Simulation summary

cubic SnZrSr2O6 (Fm-3m); SCAN; theoretical bandgap 4.94 eV
tetragonal IrV, +1.5% biaxial strain parallel to (001); WC; mean density of states in a window of roughly ±0.2 eV centred on E_F 1.095 states/eV per atom; Fermi velocity averaged over the Fermi surface 4.255 10⁵ m/s